Computed values

Ta2Nb4CN5 in C2/m, neutral Nb vacancy (next to 6 N), 36-atom cell, from the pure elements
functional: DFT-r2SCAN
formation enthalpy: 2.16 eV

cubic PdLi<sub>2</sub>Sb in F-43m, cubic, neutral Li vacancy (next to 4 Li and 4 Pd), 32-atom supercell, elemental reference states
functional: DFT-PBEsol
formation enthalpy: 1.48 eV

CoNiInSb in Pmma, neutral In vacancy, 32-atom cell, from the pure elements
functional: SOGGA11
remark: doubtful: it includes the strain energy of another functional's geometry
formation enthalpy: 2.05 eV

trigonal SnW<sub>2</sub>TaS<sub>8</sub> in P3m1, trigonal, neutral W vacancy (site 1 of 2), 36-atom supercell, elemental reference states
functional: DFT-HSE06
remark: doubtful: it includes the strain energy of another functional's geometry
formation enthalpy: 5.58 eV

monoclinic AlGa<sub>2</sub>N<sub>2</sub>As in Pm, monoclinic, neutral As-on-Ga antisite defect (site 1 of 4), 24-atom supercell, elemental reference states
functional: rev-vdW-DF2
remark: doubtful: it includes the strain energy of another functional's geometry
formation enthalpy: 2.72 eV

orthorhombic Ca<sub>5</sub>Si<sub>2</sub>Bi in Fmmm, orthorhombic, neutral Bi-on-Ca antisite defect (9-fold site), 32-atom supercell, elemental reference states
functional: DFT (LDA)
remark: doubtful: it includes the strain energy of another functional's geometry
formation enthalpy: 1.06 eV

rhombohedral CrVTa<sub>4</sub>C<sub>4</sub> in R-3m, rhombohedral, neutral C vacancy (next to 3 Ta and 3 V), 40-atom supercell, elemental reference states
functional: r²SCAN+rVV10
formation enthalpy: 1.71 eV

trigonal Nb<sub>5</sub>HfC<sub>3</sub>N<sub>3</sub> in P3m1, trigonal, neutral N vacancy (site 1 of 3), 48-atom supercell, elemental reference states
functional: vdW-DF3-opt1
remark: doubtful: it includes the strain energy of another functional's geometry
formation enthalpy: 3.33 eV